Within r2SCAN, WTc2O6 (space group P42/mnm) is found to have a density of 8.04 g/cm³, a cohesive energy of 5.99 eV/atom and a states at Fermi level of 0.085 per eV per atom. Within r2SCAN, Li8HfO6 (space group R-3) is found to have a density of 4.17 g/cm³ and a cohesive energy of 4.80 eV/atom. FeZrF6 (space group P-1) was studied in r2SCAN+U, where its volume equals 15.5 Å³ per atom. Within an optimally tuned hybrid (PBE-based), Cs2PbZnF6 (space group Fm-3m) is found to have a tuned share of exact exchange at short range of 38.4 % and a spread of the Wannier function that it's tuned on of 1.03 Å². CsTlV2F6 (space group P-6m2) was studied in r2SCAN+U, where its theoretical least direct gap equals 2.17 eV. LiNbO3-type lead nickelate was studied in r2SCAN+U+rVV10, where its volume equals 11.7 Å³ per atom. Within r2SCAN, Li3Mn2P2F (space group Imm2) is found to have a largest atomic moment of 3.53 μB, a magnetisation of 0.00 T and a lead of parallel spins over the best other order of -449 meV per magnetic atom. Al2SiCN2 (space group R3m) was studied in r2SCAN, where its energy of formation equals -1.16 eV per atom.